{"formula": "InPt2Mg3", "sg": "P4/mmm, No. 123", "xc": "MACE-MPA-0 (machine-learned potential)", "remark": "without LO-TO splitting", "ω_max(Γ) [cm⁻¹]": 279}
{"formula": "D022 vanadium trialuminide", "case": "(110) in-plane biaxial strain of +0.5%", "xc": "hybrid DFT (HSE06)", "remark": "without LO-TO splitting", "ω_max(Γ) [cm⁻¹]": 402}
{"formula": "CdCaSrAsSb", "sg": "Cmc2_1, No. 36", "case": "uniaxially strained by +1% along [100]", "xc": "DFT (r2SCAN)", "remark": "without LO-TO splitting", "ω_max(Γ) [cm⁻¹]": 216}
{"formula": "Ga2AuLa3", "sg": "P4/mmm, No. 123", "xc": "PET-OMat-S (machine-learned potential)", "remark": "without LO-TO splitting", "ω_max(Γ) [cm⁻¹]": 129}
{"formula": "Cu4PtTi", "sg": "F-43m, No. 216", "case": "strained +1.5% in shear between [110] and [001]", "xc": "DFT (r2SCAN)", "remark": "without LO-TO splitting", "ω_max(Γ) [cm⁻¹]": 386}
{"formula": "BiInLi2Cl6", "sg": "R-3, No. 148", "xc": "DFT (r2SCAN)", "remark": "without LO-TO splitting", "ω_max(Γ) [cm⁻¹]": 274}
{"formula": "BaSbH", "sg": "R3m", "xc": "PET-MAD-S 1.6 (machine-learned potential)", "remark": "without LO-TO splitting", "ω_max(Γ) [cm⁻¹]": 1796}
{"formula": "ThCaBr6", "sg": "C2/m, No. 12", "xc": "rVV10", "remark": "without LO-TO splitting", "ω_max(Γ) [cm⁻¹]": 218}
{"formula": "CuCrTe4", "sg": "P2/m, No. 10", "case": "(100) in-plane biaxial strain of -3%", "xc": "DFT (r2SCAN)", "remark": "without LO-TO splitting", "ω_max(Γ) [cm⁻¹]": 255}
{"formula": "HfSnO4", "sg": "Pmmm, No. 47", "xc": "hybrid DFT (HSE06)", "remark": "without LO-TO splitting", "ω_max(Γ) [cm⁻¹]": 806}
{"formula": "Cr2V", "sg": "Fd-3m, No. 227", "xc": "SevenNet-l3i5 (machine-learned potential)", "remark": "without LO-TO splitting", "ω_max(Γ) [cm⁻¹]": 382}
{"formula": "Al7CuCa2", "sg": "P4mm, No. 99", "xc": "PET-OMAD-S (machine-learned potential)", "remark": "without LO-TO splitting", "ω_max(Γ) [cm⁻¹]": 383}